DFT results

At the PBEsol level, antimony vacancies in gallium antimonide (GaSb) (charge +3) (remark: a lower structure may have been missed; this charge state may not be the stable one) shows a distance of the 4 nearest-neighbour Ga atoms from the vacant lattice site of 3.20 angstrom.